First-principles data

Compound; Symmetry; System; Functional; Result
cubic WO2; Fm-3m; -; r2SCAN+SOC; density of states N(E) averaged over approximately EF ± 0.2 eV 1.400 states/eV per atom
orthorhombic InAl2Ni5; Cmmm; -; PET-OMat-S (machine-learned potential); lowest Γ-point phonon frequency excluding acoustic modes (imaginary reported as negative) 97.62 cm^-1
orthorhombic ZnLaHg4; Pmma; -; PET-OMAD-S (machine-learned potential); volume per atom 22.8 Å³ per atom
hexagonal VSe2; P63mc; with the lattice vectors of TaSe2; rev-vdW-DF2; "density of states N(E) averaged over approximately EF ± 0.4 eV 0.517 states/eV per atom; degree of spin polarisation around EF -34.26 %; maximum site-projected spin moment 0.922 Bohr magnetons"
4H-ZnS; P63mc; initial symmetry P63mc; optPBE-vdW; ΔE relative to P3m1 1.74 meV per atom
trigonal Cd2NaCsSb2; P-3m1; +3% [1-100] uniaxial strain, lateral dimensions fixed; OFR2; density of states N(E) averaged over approximately EF ± 0.2 eV 0.103 states/eV per atom
orthorhombic NiVSi; Pnma; -; DFT-PBEsol; volume per atom 11.9 Å³ per atom
cubic Mo2WNb; Fm-3m; -; mBEEF; "density of states N(E) averaged over approximately EF ± 0.2 eV 0.507 states/eV per atom; average Fermi velocity 7.061 10⁵ m/s"